DFT results

MgCdGa4O8 (F-43m) / DFT-r2SCAN (remark: doubtful: it includes the strain energy of another functional's geometry) / energy of mixing ΔE_mix (reference states: MgGa2O4 and CdGa2O4, both in space group Fd-3m) 13.43 meV/atom